DFT results

| compound | system | theory | magnetic moment within the S's atomic spheres (at 9.11 fs) [μB] | magnetic moment within the S's atomic spheres (at 19.53 fs) [μB] | magnetic moment within the S's atomic spheres (at 32.38 fs) [μB] | magnetic moment within the S's atomic spheres (at 45.71 fs) [μB] | magnetic moment within the S's atomic spheres (at 66.15 fs) [μB] | magnetic moment within the S's atomic spheres (at 91.38 fs) [μB] |
|---|---|---|---|---|---|---|---|---|
| initially clean Cu(110) with 16.7 S atoms added per nm² | recoil ejection of S from the surface, kick along the outward normal to the S atom, which has 4 S-Cu bonds to the surface and is outermost, 0.72 nm² cell at 0 K, one trajectory after a recoil of 5.734 eV | r2SCAN molecular dynamics | 0.00 | 0.00 | 0.60 | 0.74 | 0.88 | 0.96 |